La5Pb4 (C2/m, no. 12) / DFT (PBEsol) / DOS within ~0.2 eV of EF 0.750 states/eV per atom
La3RuPb (Pm-3m, no. 221) / AM05 / DOS within ~0.2 eV of EF 0.624 states/eV per atom